Computed values

* reaction Rh(C2H4)2(Cp)* + O* → Rh(C2H4)2* + cyclo[CH(O)CHCHCHCH]* on Rh(111): rev-vdW-DF2 (remark: this method puts whole depositions too far uphill) ΔE of reaction with adsorbates at infinite separation -0.90 eV
* single gas-phase pair of neutral N and P atoms, best candidate found for the electronic ground state: scalar-relativistic r2SCAN highest occupied molecular orbital energy at a separation of 0.1 Å -2.71 eV, highest occupied molecular orbital energy at a separation of 0.125 Å -1.10 eV, highest occupied molecular orbital energy at a separation of 0.15 Å -1.37 eV, highest occupied molecular orbital energy at a separation of 0.2 Å -3.04 eV, highest occupied molecular orbital energy at a separation of 0.25 Å -4.42 eV, highest occupied molecular orbital energy at a separation of 0.3 Å -4.74 eV
* second intermediate in the aqueous oxidation of the Si-Sn bond of Si(OH)3-SnH3 (a cluster model of SiGeSn) by peracetic acid, 3 further explicit waters, etchant at 1 mol/L, multistep oxidation; at this point: with the bond broken and a new group on the center: B3LYP-D4/C-PCM interatomic distance r(Si-Sn) for the bond to the departing group 4.945 Å
* perovskite phase of CaZrO3, (001)-oriented film under -3% biaxial strain, space group P21/m: LDA (remark: not checked against measurements) energy cost of straining the stress-free cell 117.9 meV per formula unit, mean of the two in-plane principal stresses (tension taken as positive) -10.5 GPa
* B_Ta defect 3.3 Å beneath the Si-terminated (10-12) surface of TaSi2, boron relaxes away from the ideal site: rev-vdW-DF2 (remark: this method missed its lab check on pure metals; metastable, as the impurity lies lower away from the site; reference state: metastable, as the impurity lies lower away from the site) energy change on moving the impurity to this site from an equivalent site 4.2 Å below the surface -0.94 eV
* gas-phase insertion Ru(CH3)Cp(CO)2 + SiH2 → Ru(SiH2CH3)Cp(CO)2: r2SCAN-D4//ωB97X-D3(BJ) (remark: the same calculation in ωB97M-V missed its lab check on transition metals' reaction enthalpies) enthalpy of reaction at 298 K -371.6 kJ mol⁻¹
* the gas-phase dissociative electron attachment e⁻ + SiCl2(OiPr) → SiCl2 + OiPr⁻: r2SCAN-D4//ωB97X-D3(BJ) (remark: not checked against measurements) 0 K thermochemical threshold energy 1.55 eV
* the Σ59 (7-13)[11-2] symmetric tilt grain boundary in rock-salt MgO: r2SCAN (remark: not checked against measurements) work of separation relative to the crystal's relaxed free surfaces 2.63 J/m², work of cohesion of the perfect crystal across the grain-boundary planes 4.92 J/m²
* the reaction Ir(CH2CHCH2)2* → Ir(CH2CHCH2)(CH2CCH2)* + H* on Ir(111): harmonic transition-state theory on optB88-vdW//rev-vdW-DF2 (remark: the same calculation in rev-vdW-DF2 missed its lab check on barriers; the barrier may be far too high, as the path may not begin at the reactant's lowest pose) base-10 logarithm of the forward reaction rate constant in s⁻¹ at 200 °C 8.0, base-10 logarithm of the forward reaction rate constant in s⁻¹ at 300 °C 8.9, base-10 logarithm of the forward reaction rate constant in s⁻¹ at 400 °C 9.6, log10 of the reverse rate constant in s⁻¹ at 300 °C, per site at unit coverages 6.0
* am-InGaZnO4, Ga atom (bonded to 4 O; 3.22 Å from the defect) at an O vacancy holding one H (charge -1; as H on metal; the missing O was bonded to 2 In, 1 Ga and 1 Zn; nearest metals In at 2.1 Å, Ga at 2.1 Å, Zn at 2.2 Å, In at 2.3 Å and Zn at 3.3 Å): HSE06 on r2SCAN geometries (remark: such values missed their lab check; a learned potential made the glass; it may ionize in a larger cell; metals trap two of the electrons, and in HSE06 such forms are almost never as stable as charge +1) ⁷¹Ga quadrupole coupling C_Q (eQV_zz/h) -21.1 MHz
* Mo(110), with half a layer of O in threefold hollows (2×1), surface Mo atom (bonded to 2 O, H and 10 Mo, and to C of the adsorbate; 1.1 Å below the adsorbate-free surface's top heavy atom) beside intact adsorbed MgCp2, coverage 0.89 per nm²: r2SCAN on r2SCAN+rVV10 geometries (remark: partly dissociated, with a bond stretched by over 18%) atoms-in-molecules (AIM) charge on Mo in the ground state 0.69 e, atoms-in-molecules (AIM) charge on Mo with the core vacancy present and its charge counted 0.23 e
* SiH3 on an unpassivated Si(100) wafer surface, p(2×2) with buckled dimers, undissociated, 0.85 molecules/nm²: rev-vdW-DF2//r2SCAN+rVV10 (remark: the same calculation in r2SCAN+rVV10 missed its lab check; at best metastable, as a reacted form is lower in r2SCAN+rVV10) adsorbate binding energy E_b (more negative = stronger binding) -2.61 eV